RPBE//r2SCAN+rVV10 run on low-cristobalite SiO₂(101) carrying 4.9 single silanol (≡Si–OH) sites per nm², etch step (*NH)SiF2(CH3) + HF(g) → *NH2 + SiF3(CH3)(g) (HF breaking the last Si-N back bond), 1.63 nm² surface cell (remark: not checked against measurements) finished: binding energy of the reactant to the surface (negative if bound) = -0.22 eV, relative energy of the separated products (separated reactants = 0) = -0.85 eV, energy of reaction for the most favourable site examined, with reactants and products at infinite separation = -0.89 eV, relative energy of the adsorbed product state (separated reactants = 0) = -0.79 eV, desorption energy of the gas-phase product = -0.06 eV
RPBE//r2SCAN+rVV10 run on H-terminated Ge(110) (one H per surface Ge atom), etch step (*Ge)(*GeH)2GeBr + H2O(g) → (*Ge)(*GeH)GeBr(OH) + *GeH2 (H2O breaking the Ge-Ge chain bond), 1.36 nm² surface cell (remark: not checked against measurements) finished: binding energy of the reactant to the surface (negative if bound) = -0.04 eV, ΔE_rxn from isolated reactants to product = 1.87 eV
HSE06-D3(BJ)//r2SCAN+rVV10 run on clean (101̄0) surface of GaN, etch step *GaCl + Cl2(g) → *GaCl-Cl + Cl (on 1 N), where Cl is shared with Ga (Cl2 splitting its Cl-Cl bond; once the site has reacted with 1 Cl2), 0.99 nm² surface cell (remark: not checked against measurements) finished: initial-state adsorption energy E_ads (negative values indicate binding) = -0.69 eV
r2SCAN+rVV10 run on H-terminated Si(111) (one H per surface Si atom), etch step (*Si)3SiBr + HCl(g) → (*Si)2SiBrCl + *SiH (HCl breaking the Si-Si back bond), 1.15 nm² surface cell (remark: not checked against measurements) finished: binding energy of the reactant to the surface (negative if bound) = -0.19 eV, relative energy of the product at the best site found (separated reactants as zero) = 0.38 eV
HSE06-D3(BJ)//r2SCAN+rVV10 run on α-Al₂O₃(0001), chlorinated, with terminal Cl and bridging OH coverages of 5.1 and 5.1 nm⁻², reaction O-H* + BCl3 → O-BCl2* + HCl (first ligand exchange), 1.37 nm² supercell (remark: not checked against measurements) finished: initial-state adsorption energy ΔE_ads (negative if energetically favourable) = -0.27 eV, energy of reaction ΔE_r at the most favourable site studied (reactants and products both separated) = 0.85 eV
r2SCAN+rVV10 run on 3C-SiC(001)-2×1:H, reaction NH2(g) + H* → NH3(g) (abstraction by a radical) at a surface Si atom, 1.52 nm² surface cell (remark: not checked against measurements; an electron probably moves on adsorption; other bonds change too; the surface has already gained unpaired spins) finished: binding energy before reaction (negative if bound) = -1.88 eV
rev-vdW-DF2//r2SCAN+rVV10 run on β-Si3N4(0001) with 6.0 NH2 and 6.0 NH per nm², reaction N-H* + Ni(iPr-amd)2 → N-Ni(iPr-amd)* + HiPr-amd (first ligand exchange; iPr-amd = N,N'-diisopropylacetamidinato), 1.50 nm² cell (remark: not checked against measurements) finished: binding energy before reaction (negative if bound) = -1.47 eV, energy of reaction from isolated reactants to isolated products, at the best site identified = -0.59 eV, energy change from separated reactants to products still adsorbed on the surface = -0.12 eV
HSE06-D3(BJ)//r2SCAN+rVV10 run on clean InP(110) surface, reaction Si2H6(g) → SiH3* + SiH3* (dissociative adsorption; SiH3 goes to the In atom and SiH3 to the P atom) at two top atoms that face each other across a trough (bare In and bare P), 1.47 nm² supercell (remark: not checked against measurements) finished: initial-state adsorption energy ΔE_ads (negative if energetically favourable) = -0.81 eV, reaction energy ΔE_r with respect to the isolated reactants = -0.86 eV
RPBE//r2SCAN+rVV10 run on hydroxylated m-HfO₂(1̄11), OH_t = 2.3 nm⁻² and OH_br = 2.3 nm⁻² (t = terminal, br = bridging), reaction O-SiH2(NHtBu)* + H2O → O-SiH2(OH)* + tBuNH2 (co-reactant's ligand exchange; following O-H* + SiH2(NHtBu)2 → O-SiH2(NHtBu)* + tBuNH2; the grafted Si is bonded to two O of the surface), 1.31 nm² surface cell (remark: not checked against measurements) finished: binding energy before reaction (negative if bound) = -0.67 eV, energy of reaction from isolated reactants to isolated products, at the best site identified = -1.11 eV
rev-vdW-DF2//r2SCAN+rVV10 run on otherwise unpassivated GaAs(110) surface, reaction AsH2C(CH3)3(g) + Cl* → AsHC(CH3)3* + HCl(g) (exchange with a surface group; the molecule's H atom bonds to the surface group's Cl atom, and the rest of the molecule stays on the surface) at a surface Ga atom, neighbouring As site occupied by H, cell area 1.35 nm² (remark: not checked against measurements) finished: binding energy before reaction (negative if bound) = -0.87 eV, reaction energy after desorption of the gaseous product, relative to the separated reactants = 0.72 eV
r2SCAN+rVV10 run on Si₀.₅Ge₀.₅(100) 2×1 with a single Cl bonded to each dimer atom, etch step Cl2(g) → Cl (held as an anion, near the surface but with no covalent bond to it) + Cl (on the site's own Ge and its neighbour Si), with the surface's Ge-Si (the named bond) parted (the first reaction of Cl2 near the Ge-Si dimer bond of (*Si)2(*SiCl)GeCl), near the site: one Si atom starts bonded to Cl at 2.04, Ge at 2.38, Ge at 2.39, Ge at 2.46 Å, 1.22 nm² cell (remark: not checked against measurements; one random arrangement of the alloy) finished: initial-state adsorption energy E_ads (negative values indicate binding) = -0.20 eV, reaction energy referenced to the separated reactants = -0.28 eV
HSE06-D3(BJ)//r2SCAN+rVV10 run on H-covered AlN(0001) with a 2×2 N-adatom reconstruction, reaction H(g) + H* → H2(g) (abstraction by a radical) at a surface N adatom, 1.00 nm² surface cell (remark: not checked against measurements) finished: binding energy before reaction (negative if bound) = -0.01 eV, reaction energy after desorption of the gaseous product, relative to the separated reactants = 0.65 eV, energy change from separated reactants to products still adsorbed on the surface = 0.58 eV, product desorption energy = 0.07 eV
HSE06-D3(BJ)//r2SCAN+rVV10 run on clean InAs(110) surface, reaction CBr4(g) → CBr3* + Br* (dissociative adsorption; CBr3 goes to the In atom and Br to the As atom) at two bonded surface atoms (bare In and bare As), 1.57 nm² surface cell (remark: not checked against measurements) finished: binding energy before reaction (negative if bound) = -0.83 eV, energy change from the separated reactants to the product, at the best site located = -2.68 eV
rev-vdW-DF2//r2SCAN+rVV10 run on amorphous Si₂N₂O surface with 1.7 NH₂/nm², 3.4 OH/nm² and 3.4 NH/nm², etch step (*NH)2(*O)SiF + HF(g) → (*NH)(*O)SiF2 + *NH2 (HF breaking the Si-N back bond), 1.18 nm² cell, at the silicon atom that initially has bonds of 1.59 Å to fluorine, 1.64 Å to oxygen and 1.69 and 1.71 Å to nitrogen and loses the 1.71 Å bond (remark: not checked against measurements; one patch of a glass that a learned potential made; one site of one small amorphous model; the surface is metastable, as it has a lower form) finished: binding energy of the reactant to the surface (negative if bound) = -0.93 eV
rev-vdW-DF2//r2SCAN+rVV10 run on adsorbate-free MgO(100), reaction ZnEt2 → ZnEt* + Et* (dissociative adsorption), 1.41 nm² surface cell (remark: not checked against measurements) finished: binding energy before reaction (negative if bound) = -0.62 eV
rev-vdW-DF2//r2SCAN+rVV10 run on monolayer MoS2, with one top S in 16 missing, etch step PF3(g) → F (on 2 Mo) + PF2 (near the surface, with no covalent bond to it) (PF3 breaking its P-F bond), 1.40 nm² cell (remark: not checked against measurements) finished: binding energy of the reactant to the surface (negative if bound) = -0.23 eV, ΔE_rxn from isolated reactants to product = 1.09 eV